Calculated properties

| crystal | space group | system | functional | remark | result |
|---|---|---|---|---|---|
| AlMe2(OiPr) adsorbed on bare In0.5Ga0.5As(110) | - | 0.51 intact molecules per nm² | r2SCAN+rVV10 | this method missed its lab check; the alloy is an ordered stand-in; counts from the monomer, though the vapour can be largely dimers | adsorbate binding energy E<sub>b</sub> (more negative = stronger binding) -1.86 eV |
| pristine Rh(111) surface | - | reaction RuCp2 → Ru(C5H5)* + C5H5* (dissociative adsorption), 0.99 nm² supercell | r2SCAN+rVV10 | this method missed its lab check on barriers; a barrierless path may exist; a higher saddle may lie on the way; a lower path may exist; crowded by its periodic images; r2SCAN+rVV10's magnetism here may be an artefact; the saddle covers only a later part of the step; the saddle covers only part of the step; the saddle may be that of another motion | reverse activation barrier E<sub>a</sub>(rev) 0.91 eV |
| baddeleyite-type HfO<sub>2</sub> | - | La–Li complex (La<sub>Hf</sub>–Li<sub>i</sub>), charge +1, spin 1/2, about C1 symmetry, nucleus: Hf with 7 O at 2.01 to 2.21 Å, 2.21 Å from the atom with the most spin | r2SCAN on HSE06 geometries | - | spin-up minus spin-down electron count in the atom's Voronoi cell -0.005 electrons |
| Sb on a Si site at the Si-terminated NiSi<sub>2</sub>(111)/N-terminated TiN(111) coincidence interface | - | solute occupying the most compressed Si site, one per 0.88 nm², surface cells matched 7:12, rotated by 10.9°, TiN strained -2.8% and -2.8% | r²SCAN | not checked against measurements; an idealized interface, with no sites tried inside the TiN | solute segregation energy, referenced to a substitutional site in bulk NiSi<sub>2</sub> (negative values favour segregation) 1.88 eV |
| Ge(100)-(2×1), with one H on each dimer atom | - | F atom (bonded to Ge of the surface; 0.7 Å above the adsorbate-free surface's top heavy atom) of reacted ClF3 (split into ClF (on H) and 2 × F (on Ge)), coverage 0.78 per nm² | r2SCAN ΔSCF on r2SCAN+rVV10 geometries | not checked against measurements; other products may be lower | F 1s core-electron binding-energy shift relative to molecular ClF<sub>3</sub> in the gas phase, F bound to Cl, mean over 3 atoms -4.06 eV; initial-state contribution to the F 1s core-level shift relative to F bonded to Cl in gaseous ClF<sub>3</sub>, a mean over 3 such atoms -1.95 eV; ΔE<sub>FS</sub>(F 1s) relative to the mean over 3 F atoms bonded to Cl in gaseous ClF<sub>3</sub> -2.11 eV |
| cubic GaAs | - | Be–Se complex (Be<sub>Ga</sub>–Se<sub>As</sub>), charge 0, C3v symmetry, local vibrational mode: the highest of 2, 2-fold degenerate | PBEsol at r2SCAN's lattice | - | ω<sub>harm</sub> (64-site cell, 1 k-point) 489 cm⁻¹ |
| a (111) superlattice of perovskite SrZrO3 and BaZrO3 | - | 2 and 2 cation planes in turn, stress-free, space group P-1 | DD-PBE0 on r2SCAN+rVV10 geometries | not checked against measurements | calculated electronic band gap 5.37 eV |
| amorphous In-Ga oxide (In:Ga = 1:5) | - | Ga atom (bonded to 5 O; to 4 O without the defect; 4.00 Å from the defect) at interstitial H (charge +1; as a hydroxyl; nearest metals Ga at 2.4 Å, Ga at 2.5 Å, Ga at 2.9 Å, In at 3.0 Å and Ga at 3.1 Å) | LAK on r2SCAN geometries | such values missed their lab check; a learned potential made the glass; includes a lasting rearrangement of the glass | gallium-71 quadrupolar coupling C_Q -20.6 MHz |
| isolated slab of 8 cation layers cleaved from bulk α-Al<sub>2</sub>O<sub>3</sub> (corundum, R-3c) along the (01-12) plane | - | indexed with a = 4.8 Å, b = 4.8 Å, c = 13.0 Å, 1 × (O → 2 Cl) per 24 Å² surface cell on each side | one-shot HSE06 on r2SCAN+rVV10 orbitals and geometries | this method missed its lab check; the k-mesh can miss a band edge | depth of the bulk valence band maximum below the average of the two surface vacuum levels 9.91 eV |
| wurtzite AlN | P6<sub>3</sub>mc, No. 186 | Ge–vacancy complex (Ge<sub>Al</sub>–V<sub>N</sub>), total magnetic moment 1 μB for q = +1 and 0 μB for q = 0 | HISS + one-dimensional multiphonon theory with HSE06 coupling | other routes probably dominate; such values missed their lab check badly, and real capture can be far faster | direct multiphonon electron capture cross-section at room temperature, charge state +1 3.3e-21 cm² |
| amorphous In-Ga-Zn oxide (In:Ga:Zn = 2:1:2) | - | O atom (of a hydroxyl; neighbours In at 2.16 Å (which has 5 O), In at 2.22 Å (5 O), Zn at 2.33 Å (5 O); H at 0.981 Å; 0.98 Å from the defect) at two interstitial H from a split H2 (charge 0; as one H on metal and a hydroxyl; the metals nearest to either H are Zn at 1.6 Å, In at 2.7 Å, In at 2.8 Å, Zn at 2.8 Å and In at 3.1 Å) | r2SCAN ΔSCF | a learned potential made the glass | ΔE<sub>B</sub>(O 1s) with respect to the pristine-film O average 1.31 eV |
| gaseous SiF3(dmp) | - | name: (3-dimethylaminopropyl)trifluorosilane | G0W0@ωB97X-D3(BJ)//ωB97X-D3(BJ) | - | BE of occupied level 7 (levels counted from the highest, degeneracies grouped) 13.7 eV; BE of occupied level 8 (levels counted from the highest, degeneracies grouped) 13.9 eV; BE of occupied level 9 (levels counted from the highest, degeneracies grouped) 14.0 eV; BE of occupied level 10 (levels counted from the highest, degeneracies grouped) 14.7 eV; BE of occupied level 11 (levels counted from the highest, degeneracies grouped) 15.0 eV; BE of occupied level 12 (levels counted from the highest, degeneracies grouped) 15.1 eV |
| amorphous InGaZnO4 with 6.9 OH per nm² | - | band of the Ga-O stretch of OH bonded to Ga (the lower in wavenumber of 2 such; one mode per cell) at the reacting site after the step O-H* + AlMe3 → O-AlMe2* + CH4, 1.2 nm² cell | GGA-PBEsol | one small patch, and a learned potential made the glass; the product may have lower forms | average length of the stretching bonds 1.830 Å |
| gas-phase protolysis Ni(Me-amd)2 + HI → Ni(Me-amd)I + HMe-amd | - | HMe-amd: N,N'-dimethylacetamidine, Me-amd: N,N'-dimethylacetamidinate | collision theory for hard spheres 5 Å across | not checked against measurements; no saddle was found, and the real rate may be far lower; needs a change of spin, so may be far slower | log10 of the upper limit to the high-pressure rate constant (cm³ molecule⁻¹ s⁻¹) for the triplet pathway at 100 °C -9.6; log10 of the upper limit to the high-pressure rate constant (cm³ molecule⁻¹ s⁻¹) for the triplet pathway at 200 °C -9.6; log10 of the upper limit to the high-pressure rate constant (cm³ molecule⁻¹ s⁻¹) for the triplet pathway at 300 °C -9.5; log10 of the upper limit to the high-pressure rate constant (cm³ molecule⁻¹ s⁻¹) for the triplet pathway at 400 °C -9.5 |
| surface reaction Ta(CH<sub>3</sub>O)(NH<sub>2</sub>)* → Ta(CH<sub>3</sub>O)* + NH<sub>2</sub>* on the N termination of ε-phase TaN(10-11) | - | - | r2SCAN+rVV10//rev-vdW-DF2 | the same calculation in rev-vdW-DF2 missed its lab check | forward activation barrier from the adsorbed reactant 0.69 eV |
| diffusion of the pair of substitutional Sn and a vacancy on Al sites along the Σ5 (310)[001] symmetric tilt grain boundary in θ-CuAl2 | - | - | GGA-PBEsol | not checked against measurements | E<sub>seg</sub> relative to the same defect in bulk CuAl<sub>2</sub> (negative = bound) -1.09 eV |
| the third transition state in the aqueous cleavage of the Si-N bond of Si(NH2)(OH)2-N(SiH3)2 (a cluster model of silicon nitride) by HO2⁻ (keeping its O-O bond) | - | 3 further explicit waters, etchant at 1 mol/L, associative path; at this point: Si-O forms | B3LYP-D4/C-PCM | - | Si–N(leaving group) distance 1.792 Å; abs(ν<sub>imag</sub>) 108 cm⁻¹; forming Si–O bond distance 2.599 Å; ∠(forming bond, bond to LG) 171 deg |
| reaction Zr(N(CH3)2)3(Cp)* → Zr(cyclo[CCHCHCHCH])(N(CH3)2)3* + H* on Al-terminated D023-ZrAl3(110) | - | - | RPBE//rev-vdW-DF2 | - | E<sub>TS</sub> relative to the gas-phase reactant 1.27 eV |
| wurtzite GaN | P6<sub>3</sub>mc, No. 186 | Fe–S complex (Fe<sub>Ga</sub>–S<sub>N</sub>), charge +1, spin 5/2, about C3v symmetry, nucleus: Ga with 4 N at 1.94 to 1.96 Å, 3.23 Å from the atom with the most spin, mean of 6 alike | DD-PBE0 on HSE06 geometries | - | ⁶⁹Ga quadrupolar coupling constant C<sub>Q</sub> -5.43 MHz; spin-up minus spin-down electron count in the atom's Voronoi cell 0.011 electrons |
| silver at the coincidence-lattice interface of rhodium (111) with the tantalum-terminated (0001) face of WC-type TaN | - | areal solute density 1/1.00 nm⁻², commensurate 16:13 surface cells, θ = 13.9°, ε(TaN) = 1.5%, 1.5% | r²SCAN | this method missed its lab check; an idealized interface, with no sites tried inside the TaN; the host has moments that may be an artifact; the conductor would break within itself first | solute-induced change in the work of separation per solute atom in the Rice-Wang model, solute on the TaN side after fracture (negative = embrittling) -1.14 eV; shift in the work of separation per unit interface area due to segregation, for cleavage leaving the solute on TaN -0.18 J/m^2 |
| rhombohedral LiNbO<sub>3</sub> | R3c, No. 161 | K interstitial defect | DD-RSH-CAM | a lower state may be missing; the guest may have taken a host atom's site; this method missed its lab check on levels | free-to-bound emission linewidth at room temperature (hole capture in charge state 0) 0.45 eV |
| gas-phase dissociative electron attachment e⁻ + Co(NH2)(iPr-amd) → Co(iPr-amd) + NH2⁻ | - | iPr-amd: N,N'-diisopropylacetamidinato | r2SCAN-D4//ωB97X-D3(BJ) | not checked against measurements | 0 K thermochemical threshold energy 3.08 eV |
| Mn at the coincidence interface of Rh(111) with TiN(001) | - | one solute atom per 1.00 nm², matched at 16:11 surface cells, rotated by 4.3°, TiN strained by 2.4% and -0.8% | GGA-PBEsol | the same calculation in r2SCAN missed its lab check; an idealized interface, with no sites tried inside the TiN | Δ(2γ_int) per solute atom in the Rice-Wang model, solute on the Rh fracture surface (negative = embrittling) 0.04 eV |
| Nb-doped (11-23)[1-100] symmetric tilt GB in hcp Ru | - | areal solute density 1/0.83 nm⁻² | r²SCAN | only its sign was checked against measurements; the host has moments that may be an artifact | Rice-Wang embrittlement energy per solute atom, signed negative for embrittlers and positive for cohesion enhancers, solute not redistributed after cleavage 0.26 eV; ΔW<sub>sep</sub> per unit area, no solute redistribution after cleavage 0.05 J/m^2 |